Simulation summary

Task: estimate the r2SCAN+U result for SrV2O(PO4)2 [Pnma, #62].
Answer: formation enthalpy -2.79 eV per atom

Task: estimate the r2SCAN result for IrSiAsP [P21].
Answer: magnetic moment per atom 0.00 μ_B/atom

Q: What does r2SCAN give for In(SeH)Se [Cc, #9]?
A: The mean atomic volume is 25.2 Å³/atom.

Task: estimate the HSEsol result for Mg11InSe8S4 [P1, #1].
Answer: formation enthalpy -1.35 eV per atom

Q: What does r2SCANh give for CuVO4 [C2/c, #15]?
A: The computed minimum direct band gap is 2.06 eV, the density is 3.42 g cm⁻³ and the energy relative to competing phases is 187 meV atom⁻¹.

Q: What does r2SCAN+D4 give for Ta3V3MoSe14 [R3, #146] (remark: the magnetic order is undecided)?
A: The site magnetic moment (max.) is 1.33 Bohr magnetons, the net magnetization is 0.15 T and the energy gain of the FM state over the most stable alternative spin configuration is -1 meV per magnetic atom.

Q: What does r2SCAN give for Mg6SnO8 [Fm-3m]?
A: The formation enthalpy is -2.69 eV per atom.

Q: What does rev-vdW-DF2 give for MgSiSeS2 [Cmc21, #36]?
A: The formation enthalpy is -0.95 eV per atom.

Task: estimate the r2SCANh result for KBa3CuTe4 [R3m].
Answer: computed band gap 1.76 eV

Q: What does r2SCAN+rVV10 give for MgCdTeSe [R3m, #160]?
A: The formation enthalpy is -0.92 eV per atom.

Task: estimate the r2SCAN+rVV10 result for the (01-11) CsLa2SbTe2 surface [P-3m1, #164].
Answer: surface formation energy 0.55 J m⁻²

Q: What does SCAN give for OsSi2P4 [Pc, #7]?
A: The density is 5.44 g cm⁻³.